According to r2SCAN+rVV10, B3 AlSb (110) on tetragonal CdZnTe2 (112) [zincblende (110)] (remark: not checked against measurements) has a barrier height for holes going from the film to the substrate of 0.27 eV and a barrier height for electrons going from the substrate to the film of 0.41 eV.